DFT results

GGA-PBEsol gives a (11-20)-oriented AlBN2 surface in P3m1 (7.1 Å film) an average distance from each atom to its closest neighbor of 1.592 Å, an extent of the slab's atomic coordinates along the surface normal of 5.993 Å and a separation of the closest pair of atoms of 1.437 Å.